With Stillinger-Weber (force field), we obtain for orthorhombic ordered CdSe0.75S0.25 (Amm2, no. 38) a formation energy referenced to the P42/mnm phases of CdS and CdSe of 3.431 meV/atom.